{"compound": "Zn3GaAl3", "space_group": "R-3", "method": "r2SCAN", "density ρ [g cm⁻³]": 5.31, "E_compound − E_competing phases [meV atom⁻¹]": 53, "cohesive energy [eV/atom]": 2.52, "N(EF) [per eV per atom]": 0.32}
{"compound": "CuBeSe2", "space_group": "I-42d", "method": "r2SCAN", "G-modulus [GPa]": 16, "modulus of elasticity in tension [GPa]": 45}
{"compound": "Rb₂TlP₇", "space_group": "P1", "system": "(011) surface plane", "method": "r2SCAN+rVV10", "specific surface energy [J m⁻²]": 0.29}
{"compound": "In₄SnBi₄", "space_group": "I4/m", "method": "r2SCAN+rVV10", "theoretical band gap Eg [eV]": 0.00}